When bismuth niobate (space group #9) is calculated with PBE, the crystal density is 6.93 g/cc, the energy relative to competing phases is 13 meV atom⁻¹ and the cohesion energy is 5.77 eV/atom. Measurements on BiNbO4 (phase not stated) find a density of 7.297 g/cm³ (from XRD lattice parameters).

We ran r2SCAN on NaAuS2 (space group #127) and found that its crystal density is 5.45 g/cc, its energy relative to competing phases is 53 meV atom⁻¹ and its cohesion energy is 3.18 eV/atom.

We ran r2SCAN on Mg5I2O12 (space group #148) and found that its crystal density is 4.68 g/cc, its energy relative to competing phases is -46 meV atom⁻¹ and its cohesion energy is 4.14 eV/atom.

When MnGeF6 (space group R-3) is calculated with r2SCAN, the crystal density is 3.94 g/cc, the energy relative to competing phases is -121 meV atom⁻¹ and the cohesion energy is 4.33 eV/atom.

We ran r²SCAN+rVV10 on CuNi4O5 (space group #12) and found that its crystal density is 6.94 g/cc and its cohesion energy is 4.91 eV/atom.

We ran r2SCAN on LiPdBe (space group #99) and found that its crystal density is 5.05 g/cc, its cohesion energy is 3.51 eV/atom and its density of states at the Fermi energy is 0.32 per eV per atom.

We ran r²SCAN+U+rVV10 on titanium dichloride (space group #15) and found that its crystal density is 2.88 g/cc and its energy relative to competing phases is 81 meV atom⁻¹. Measurements on TiCl2 (C6, P-3m1) find a density of 3.13 g/cm³.

We ran r2SCAN on Ca2NiGe2 (space group #12) and found that its crystal density is 4.57 g/cc, its energy relative to competing phases is 11 meV atom⁻¹, its cohesion energy is 3.95 eV/atom and its density of states at the Fermi energy is 0.44 per eV per atom.

When Zr4Co2In5 (space group #10) is calculated with r2SCAN, the crystal density is 7.86 g/cc, the energy relative to competing phases is -8 meV atom⁻¹, the cohesion energy is 4.42 eV/atom and the density of states at the Fermi energy is 0.34 per eV per atom.

When Mg2MnO4 (space group #74) is calculated with r2SCAN, the crystal density is 3.88 g/cc, the energy relative to competing phases is 30 meV atom⁻¹ and the cohesion energy is 5.17 eV/atom. In the lab, Mg2MnO4 (Fd-3m) shows a density of 3630 kg/m³.

When TlPt2S3 (space group #164) is calculated with r²SCAN+rVV10, the crystal density is 8.98 g/cc, the energy relative to competing phases is -34 meV atom⁻¹ and the cohesion energy is 4.50 eV/atom.

We ran r²SCAN+U+rVV10 on Mn2(BF4)F3 (space group C2) and found that its crystal density is 3.39 g/cc and its energy relative to competing phases is 38 meV atom⁻¹.